Computed values

DFT (PBEsol) gives Sc5AlN6 (P2/m, No. 10) a density of 4.340 g/cm³, a mean distance to the nearest neighbour of 2.184 Å, a lattice constant a of 5.406 Å, a lattice constant b of 3.116 Å, a lattice constant c of 7.628 Å and a β of the conventional cell of 90.31 °.